Computed values

PBE+U run on Sr4Fe9O17 (space group C2) finished: theoretical gap between filled and empty bands at the mesh's k-points, which can be wider than the band gap (0 if under 0.1 eV) = 0.17 eV
PBE run on NiB2C2 (space group Pnnm) finished: theoretical gap between filled and empty bands at the mesh's k-points, which can be wider than the band gap (0 if under 0.1 eV) = 0.00 eV
r2SCAN run on Cr2Ti7K2O19 (space group C2/m) finished: theoretical gap between filled and empty bands at the mesh's k-points, which can be wider than the band gap (0 if under 0.1 eV) = 0.00 eV
PBE+U run on Cu5Mn2O6 (space group P-31m) finished: theoretical gap between filled and empty bands at the mesh's k-points, which can be wider than the band gap (0 if under 0.1 eV) = 0.00 eV